{"formula": "Al3Ga3NiCoPt2", "sg": "#6", "xc": "DFT-PBE", "average bond length from Ni to its 11 closest atoms [Å]": 2.631, "average bond length from Co to its 11 closest atoms [Å]": 2.631}